Ru5NiIr5Co (space group Imm2) by r2SCAN => electronic DOS in a window of about ±0.4 eV centered on the Fermi energy 0.960 states/eV per atom, spin polarisation near the Fermi level -5.39 %, largest single-site spin moment (m_max) 1.990 Bohr magnetons, mixing energy relative to Ru5Ir6Co and Ru5Ni6Co in the Immm structure 8.540 meV per atom
Sc5CO5 (space group C2/m), V_O⁰ (site 1 of 3), 33-atom cell by LDA => electronic DOS in a window of about ±0.4 eV centered on the Fermi energy 0.264 states/eV per atom
TiPdNi4 (space group F-43m), In_Pd, 1 in 4 by PBEsol => electronic DOS in a window of about ±0.4 eV centered on the Fermi energy 0.934 states/eV per atom
6R-TaSe2 by HSE12 => electronic DOS in a window of about ±0.4 eV centered on the Fermi energy 0.426 states/eV per atom
Ca2Cu3ZnGe4 (space group P-4m2), Cu_Ge⁰ (site 2 of 3), 30-atom cell by BEEF-vdW => electronic DOS in a window of about ±0.4 eV centered on the Fermi energy 0.336 states/eV per atom
Ba2UCoO6 (space group Fm-3m) by GAM (remark: doubtful) => electronic DOS in a window of about ±0.4 eV centered on the Fermi energy 0.583 states/eV per atom, spin polarisation near the Fermi level -64.71 %
TiMo3Si2C6 (space group P3m1), B_C (site 5 of 6), 1 in 24 by optB88-vdW (remark: doubtful: the cells may differ in a second way, such as a distortion that only some of them made, so their differences needn't come from the stated change) => electronic DOS in a window of about ±0.4 eV centered on the Fermi energy 0.423 states/eV per atom
Ba2Ir3O8 (space group C2/m), N substituting for O (site 2 of 3), 1 in 16 by PBEsol (remark: doubtful: the average over energy may be far from the value at the Fermi level itself, and can even change the other way) => electronic DOS in a window of about ±0.4 eV centered on the Fermi energy 0.442 states/eV per atom
In5NP3Sb (space group Cm) by r2SCAN => electronic DOS in a window of about ±0.4 eV centered on the Fermi energy 0.077 states/eV per atom
Ti2Pd3In (space group P-3m1), Au substituting for Pd (next to 1 In, 6 Pd and 7 Ti), 1 in 18 by PBEsol => electronic DOS in a window of about ±0.4 eV centered on the Fermi energy 0.934 states/eV per atom
Ge5SiC (space group Imm2) by HSE06 => electronic DOS in a window of about ±0.4 eV centered on the Fermi energy 0.056 states/eV per atom
NbNi5 (space group F-43m), Ni_Nb⁰, 24-atom cell by HSE06 => electronic DOS in a window of about ±0.4 eV centered on the Fermi energy 0.416 states/eV per atom, spin polarisation near the Fermi level -11.23 %, net magnetic moment of the simulation cell (spin only) 11.21 Bohr magnetons, largest single-site spin moment (m_max) 1.311 Bohr magnetons
H-phase Ti2AlN, Ag_Al, 25% Ag by v2-sregTM => electronic DOS in a window of about ±0.4 eV centered on the Fermi energy 0.470 states/eV per atom
VS (space group P-6m2) by TASK => electronic DOS in a window of about ±0.4 eV centered on the Fermi energy 0.662 states/eV per atom
AuCu4Sn (space group F-43m) by PBEsol => electronic DOS in a window of about ±0.4 eV centered on the Fermi energy 0.372 states/eV per atom
Ti2MnIr2CuGa2 (space group P-4m2), Sn_Ga, 1 in 8 by r2SCAN => electronic DOS in a window of about ±0.4 eV centered on the Fermi energy 0.329 states/eV per atom